First-principles data

Crystal	Case	Functional	Integrated spin density summed over all B sites [electrons]	Integrated spin density summed over all N sites [electrons]
h-boron nitride	(B_N–B_N) defect complex, lattice parameters fixed at measured values, defect charge -1, total spin 1/2, approximate point group Cs	PBEsol on HSE06 geometries	0.86	0.14